First-principles data

## surface-hydroxylated anatase TiO<sub>2</sub>(001) (4.7 OH_t/nm²), surface Ti atom (bonded to 5 O, and to O of the adsorbate; 1.6 Å below the adsorbate-free surface's top heavy atom) beside intact adsorbed H2O2, coverage 0.78 per nm²
r²SCAN ΔSCF on r²SCAN+rVV10 geometries results
remark: the real surface's full reconstruction is left out; its calibration, in a metal, may not carry over; less sure for a transition metal in a compound
E<sub>B</sub>(Ti 2p3/2) (adsorbate-free surface E<sub>vac</sub> = 0, calibrated to one experimental line): 463.48 eV

## bare TiSi<sub>2</sub> (001) substrate (C54 phase), Ti atom (in C9H24N3Ti; bonded to 3 N, and to 2 Si and Ti of the surface) of reacted Ti(NEtMe)4 (split into C9H24N3Ti (on Si and Ti) and C3H8N (on Ti)), coverage 0.64 per nm²
RPBE ΔSCF on r²SCAN+rVV10 geometries results
remark: its lab check passed, but had no case like this; the thin slab distorts; the surface is metastable, as it has a lower form; its calibration, in a metal, may not carry over; other products may be lower; less sure for a transition metal in a compound
E<sub>B</sub>(Ti 2p3/2) (E<sub>F</sub> = 0, calibrated to one experimental line): 454.72 eV

## bare TiN(100), surface Ti atom (bonded to 5 N, and to F of the adsorbate; 0.1 Å below the adsorbate-free surface's top heavy atom; one of 4 alike) beside the adsorbed product of the step WF5* → WF4* + F* (earlier: WF6 dissociates at its bond to F), coverage 0.86 per nm²
r²SCAN ΔSCF on r²SCAN+rVV10 geometries results
remark: its lab check passed, but had no case like this; its calibration, in a metal, may not carry over; the product may have lower forms
E<sub>B</sub>(Ti 2p3/2) (E<sub>F</sub> = 0, calibrated to one experimental line): 454.46 eV